tetragonal Na2TlCuO2 [I4/mmm] by r2SCAN+rVV10 => magnetic moment 0.00 μ_B/atom